Simulation summary

Task: estimate the r2SCAN result for Al_Si at the (112)[11̄0] symmetric tilt grain boundary in C11b WSi₂ (substitutional at the most open Si site, one solute per 0.82 nm²) (remark: not checked against measurements).
Answer: energy change on moving the solute from a substitutional site in bulk WSi₂ to the segregation site -0.05 eV

Q: What does PBEsol give for S on the Si site at the coincidence interface between tetragonal WSi₂(110) and Ti-terminated TiN(111) (one solute per 0.71 nm² of interface, lattice-matched at 4:9 surface cells with a 0.2° twist, mismatch strain of 1.2% and 0.4% taken up by TiN) (remark: not checked against measurements; an idealized interface, with no sites tried inside the TiN)?
A: The impurity segregation energy at the most favourable site with respect to a substitutional lattice site in bulk WSi₂ (negative = exothermic) is -1.53 eV.